r²SCAN gives a sheet of HfSnS2Se2 (remark: doubtful) an electron affinity (EA) of 6.21 eV.
r²SCAN gives a sheet of SnGeRhVTe6 (remark: doubtful) an electron affinity (EA) of 4.77 eV.
r²SCAN gives a sheet of GaTe (on the lattice of GaSe) an electron affinity (EA) of 3.47 eV.
WC predicts that a sheet of Bi3GaSe3Te3 (remark: doubtful) has an electron affinity (EA) of 5.01 eV.
GGA-PBEsol gives a sheet of SnPtS2Se2 (+0.5% uniaxial strain in its plane, at right angles to a shortest lattice vector) (remark: doubtful) an electron affinity (EA) of 4.57 eV.
r²SCAN predicts that a sheet of ZrNCl has an electron affinity (EA) of 4.74 eV.
r²SCAN predicts that a sheet of WMoSe4 has an electron affinity (EA) of 3.89 eV.
GGA-PBEsol predicts that a sheet of WMoSe3Te (+1.5% uniaxial strain along a shortest lattice vector) (remark: doubtful) has an electron affinity (EA) of 4.01 eV.